Ta(CH$_3$)$_3$Cl$_2$ + Al(CH$_3$)$_3$ → Ta(CH$_3$)$_4$Cl + Al(CH$_3$)$_2$Cl (gas-phase ligand exchange); ωB97X-D3(BJ); r(Ta–Cl) of the reacting bond in the first reactant: 2.33 Å; Ta–Cl Mayer bond order in the first reactant (reacting bond): 1.11; q(Ta) (Hirshfeld, reactant 1): 0.68 e; Al–C bond length (reacting bond, second reactant): 1.96 Å; Mayer's bond order for the reacting aluminum-carbon bond in the second-listed reactant: 1.05; Hirshfeld charge on Al in the second reactant: 0.59 e
TaI5 + AlCl3 → TaClI4 + AlCl2I (gas-phase ligand exchange); ωB97X-D3(BJ); Ta-Cl distance (new bond, first product): 2.31 Å; MBO of the newly formed Ta–Cl bond in product 1: 1.17; Hirshfeld charge of Ta in the first product: 0.38 e
TaF$_5$ + BCl$_3$ → TaClF$_4$ + BCl$_2$F (gas-phase ligand exchange); ωB97X-D3(BJ); Ta-Cl distance (new bond, first product): 2.27 Å; MBO of the newly formed Ta–Cl bond in product 1: 1.19; Hirshfeld charge of Ta in the first product: 0.93 e; B-F distance (new bond, second product): 1.32 Å; B–F Mayer bond order in the second product (new bond): 1.27; partial atomic charge of boron in the second product (Hirshfeld method): 0.25 e
gaseous TaCl3(OiPr), name: trichloro(isopropoxo)tantalum; ωB97X-D3(BJ); Ta–Cl interatomic distance (central atom to ligand): 2.302 Å; r(Ta-O): 1.847 Å; min ∠Cl-Ta-Cl: 100 °; largest Cl–Ta–Cl bond angle: 127 °; smallest chlorine–tantalum–oxygen angle: 101 °; largest chlorine–tantalum–oxygen bond angle: 129 °
the gas-phase ligand exchange TaF5 + SiCl4 → TaClF4 + SiCl3F; ωB97X-D3(BJ); Ta-Cl distance (new bond, first product): 2.27 Å; MBO of the newly formed Ta–Cl bond in product 1: 1.19; Hirshfeld charge of Ta in the first product: 0.93 e; Si-F distance (new bond, second product): 1.58 Å; Si–F Mayer bond order in the second product (new bond): 1.18; partial atomic charge of silicon in the second product (Hirshfeld method): 0.42 e
product complex for the gas-phase abstraction reaction TaCl$_5$ + SiH$_3$ → TaCl$_4$ + SiH$_3$Cl, calculated as a doublet; ωB97X-D3(BJ); Ta-Cl internuclear distance for the bond broken in going from reactants to products: 2.73 Å; MBO of the Ta–Cl bond that breaks in the reaction: 0.30; Si–Cl distance (bond formed in the reaction): 2.10 Å; bond order (Mayer) of the Si–Cl bond formed on going from reactants to products: 0.94
ligand-exchange reaction TaCl$_5$ + Al(N(CH$_3$)$_2$)3 → Ta(N(CH$_3$)$_2$)Cl$_4$ + Al(N(CH$_3$)$_2$)2Cl in the gas phase; ωB97X-D3(BJ); r(Ta–Cl) of the reacting bond in the first reactant: 2.27 Å; Ta–Cl Mayer bond order in the first reactant (reacting bond): 1.22; q(Ta) (Hirshfeld, reactant 1): 0.61 e; Al–N bond length (reacting bond, second reactant): 1.78 Å; Mayer's bond order for the reacting aluminum-nitrogen bond in the second-listed reactant: 1.11; Hirshfeld charge on Al in the second reactant: 0.58 e
intermediate minimum on the potential energy surface for the gas-phase ligand exchange TaCl$_5$ + BH$_3$ → TaHCl$_4$ + BH$_2$Cl, spin singlet, original and newly formed bonds coexisting; ωB97X-D3(BJ); Ta-Cl internuclear distance for the bond broken in going from reactants to products: 2.47 Å; MBO of the Ta–Cl bond that breaks in the reaction: 0.63; B-H internuclear distance for the bond broken in going from reactants to products: 1.28 Å; MBO of the B–H bond that breaks in the reaction: 0.55; Ta–H distance (bond formed in the reaction): 1.96 Å; bond order (Mayer) of the Ta–H bond formed on going from reactants to products: 0.37
TaCl$_5$ + AlH(CH$_3$)$_2$ → TaHCl$_4$ + Al(CH$_3$)$_2$Cl (gas-phase ligand exchange); ωB97X-D3(BJ); r(Ta–Cl) of the reacting bond in the first reactant: 2.27 Å; Ta–Cl Mayer bond order in the first reactant (reacting bond): 1.22; q(Ta) (Hirshfeld, reactant 1): 0.61 e; Al–H bond length (reacting bond, second reactant): 1.59 Å; Mayer's bond order for the reacting aluminum-hydrogen bond in the second-listed reactant: 0.94; Hirshfeld charge on Al in the second reactant: 0.55 e
gaseous TaCl3Br⁻, triplet, anion of: bromotrichlorotantalum; ωB97X-D3(BJ) (remark: a ground state's spin is unsure); Ta–Cl interatomic distance (central atom to ligand): 2.370 Å; r(Ta-Br): 2.520 Å; smallest bromine–tantalum–chlorine angle: 107 °; largest bromine–tantalum–chlorine bond angle: 111 °; min ∠Cl-Ta-Cl: 109 °; largest Cl–Ta–Cl bond angle: 111 °
gaseous TaCl2⁻, triplet, anion of: tantalum dichloride; ωB97X-D3(BJ) (remark: a ground state's spin is unsure); Ta–Cl interatomic distance (central atom to ligand): 2.341 Å; ∠Cl–Ta–Cl: 180 °
the gas-phase insertion Ta(CH3)3Cl2 + SiH2 → Ta(SiH2Cl)(CH3)3Cl; ωB97X-D3(BJ); r(Ta–Cl) of the reacting bond in the first reactant: 2.33 Å; Ta–Cl Mayer bond order in the first reactant (reacting bond): 1.11; q(Ta) (Hirshfeld, reactant 1): 0.68 e
gaseous TaCl⁺, quartet, cation of: tantalum monochloride; ωB97X-D3(BJ); r(Ta-Cl): 2.175 Å
an intermediate of the gas-phase ligand exchange TaCl5 + Al(C2H5)3 → Ta(C2H5)Cl4 + Al(C2H5)2Cl, singlet, with both the old and the new bonds; ωB97X-D3(BJ); Ta-Cl internuclear distance for the bond broken in going from reactants to products: 2.52 Å; MBO of the Ta–Cl bond that breaks in the reaction: 0.61; Al-C internuclear distance for the bond broken in going from reactants to products: 2.14 Å; MBO of the Al–C bond that breaks in the reaction: 0.49; Ta–C distance (bond formed in the reaction): 2.38 Å; bond order (Mayer) of the Ta–C bond formed on going from reactants to products: 0.63
TaCl$_5$ + SiH$_2$I$_2$ → TaCl$_4$I + SiH$_2$ClI (gas-phase ligand exchange); ωB97X-D3(BJ); r(Ta–Cl) of the reacting bond in the first reactant: 2.27 Å; Ta–Cl Mayer bond order in the first reactant (reacting bond): 1.22; q(Ta) (Hirshfeld, reactant 1): 0.61 e; Si–I bond length (reacting bond, second reactant): 2.41 Å; Mayer's bond order for the reacting silicon-iodine bond in the second-listed reactant: 1.18; Hirshfeld charge on Si in the second reactant: 0.24 e
intermediate minimum on the potential energy surface for the gas-phase ligand exchange Ta(CH$_3$)$_3$Cl$_2$ + BH$_3$ → TaH(CH$_3$)$_3$Cl + BH$_2$Cl, spin singlet, original and newly formed bonds coexisting; ωB97X-D3(BJ); Ta-Cl internuclear distance for the bond broken in going from reactants to products: 2.69 Å; MBO of the Ta–Cl bond that breaks in the reaction: 0.35; B-H internuclear distance for the bond broken in going from reactants to products: 1.26 Å; MBO of the B–H bond that breaks in the reaction: 0.66; Ta–H distance (bond formed in the reaction): 2.03 Å; bond order (Mayer) of the Ta–H bond formed on going from reactants to products: 0.28